formula  system  theory  remark  binding energy (positive if bound) relative to 2 separate atoms of interstitial H 7.3 Å into the GaAs (Fermi level at the VBM of GaAs) [eV]  binding energy (positive if bound) relative to 2 separate atoms of interstitial H 7.3 Å into the GaAs (Fermi level at mid-gap of GaAs) [eV]  binding energy (positive if bound) relative to 2 separate atoms of interstitial H 7.3 Å into the GaAs (Fermi level at the CBM of GaAs) [eV]
2 H added to a regular As-As bond near the interface of Al2O3 on the As-terminated (001) face of GaAs  1.0 Å below the upper Al2O3/As-terminated GaAs(001) interface (interface 1), in the GaAs  r2SCAN meta-GGA  one site in one model; not checked against measurements  1.76  2.61  2.51